Computed values

compound, symmetry, system, method, remark, result, observed
L12 Pt3V, -, uniaxial strain ∥ [001]: +1.5%, WC, -, electronic DOS in a window of about ±0.2 eV centered on the Fermi energy 1.113 states/eV per atom; DOS spin polarization near E_F 73.81 %; maximum local spin moment 1.425 μB, "unstrained Pt3V (phase not stated): ordered moment 1 μB (for V, 1.7 K, atomically ordered)"
rhombohedral Bi4Ga4HgTe, "R3m, no. 160", in the unit cell of HgGa4Sb4Te, r2SCAN meta-GGA, -, electronic DOS in a window of about ±0.2 eV centered on the Fermi energy 0.036 states/eV per atom, -
monoclinic WYMgCaO6, "Cm, no. 8", -, DFT-LDA, -, electronic DOS in a window of about ±0.2 eV centered on the Fermi energy 0.483 states/eV per atom, -
trigonal PtTiS2Se2, "P-3m1, no. 164", in the unit cell of HfPtS2Se2, LDA (VWN), -, electronic DOS in a window of about ±0.2 eV centered on the Fermi energy 0.332 states/eV per atom, -
monoclinic CdZnPd4Ca4, "C2/m, no. 12", -, optB86b-vdW, -, electronic DOS in a window of about ±0.2 eV centered on the Fermi energy 0.415 states/eV per atom, -
Mg4GaSn, P4/mmm, -, r2SCAN+SOC, -, electronic DOS in a window of about ±0.2 eV centered on the Fermi energy 0.342 states/eV per atom, -
orthorhombic Mo4Nb3Ta, "Pmmm, no. 47", -, rSCAN, -, electronic DOS in a window of about ±0.2 eV centered on the Fermi energy 0.586 states/eV per atom, -
orthorhombic RuNb2TiN4, "Pmm2, no. 25", -, DFT (PBEsol), -, electronic DOS in a window of about ±0.2 eV centered on the Fermi energy 0.370 states/eV per atom, -
tetragonal Ru5NbSi4, "P4/mmm, no. 123", -, r2SCAN+rVV10, -, electronic DOS in a window of about ±0.2 eV centered on the Fermi energy 0.351 states/eV per atom, -
tetragonal GaCuPd4As, "P4/mmm, no. 123", -, DFT-LDA, doubtful, electronic DOS in a window of about ±0.2 eV centered on the Fermi energy 0.492 states/eV per atom, -
hexagonal Mo3Nb2N5, "P-6m2, no. 187", -, HSE06 hybrid DFT, -, electronic DOS in a window of about ±0.2 eV centered on the Fermi energy 0.318 states/eV per atom, -
orthorhombic TiZr2HfN2, "Amm2, no. 38", -, DFT (PBEsol), -, electronic DOS in a window of about ±0.2 eV centered on the Fermi energy 0.502 states/eV per atom; direction-averaged Drude plasma frequency 3.738 eV; direction-averaged ρλ 14.24 10⁻¹⁶ Ω m², -
orthorhombic MoNbN, "Pmn21, no. 31", -, HISS, -, electronic DOS in a window of about ±0.2 eV centered on the Fermi energy 0.493 states/eV per atom, -
orthorhombic SnPd, "Pnma, no. 62", -, AM05, -, electronic DOS in a window of about ±0.2 eV centered on the Fermi energy 0.237 states/eV per atom, -
Sc2Ti3N4, P-3m1, on the lattice of Sc2Hf3N4, optB88-vdW, doubtful, electronic DOS in a window of about ±0.2 eV centered on the Fermi energy 0.548 states/eV per atom, -
cubic TlNiRhCd, "F-43m, no. 216", -, DFT (PBEsol), -, electronic DOS in a window of about ±0.2 eV centered on the Fermi energy 0.637 states/eV per atom; Fermi velocity averaged over the Fermi surface 4.428 10⁵ m/s; second-order elastic constant C11 137.7 GPa; second-order elastic constant C12 152.7 GPa; second-order elastic constant C44 72.48 GPa, -